Relaxed structures from a DFT study of the gas-phase ligand exchange MoBr4 + SiCl4 → MoBr3Cl + SiBrCl3

They can include metastable forms and fragments. Learned potentials proposed many of the starting structures.

The reactants' complex (4 Br, 4 Cl, 1 Mo and 1 Si atoms, triplet), relaxed in ωB97X-D3(BJ):
10
pbc="F F F"
Mo -0.619 -1.878 -1.231
Br -1.474 -3.051 0.632
Br -2.017 -0.091 -1.879
Br 1.633 -1.227 -0.94
Br -0.63 -3.402 -3.03
Cl -0.653 0.395 1.603
Si 0.626 1.93 1.283
Cl 2.496 1.358 1.772
Cl 0.076 3.486 2.442
Cl 0.561 2.479 -0.654
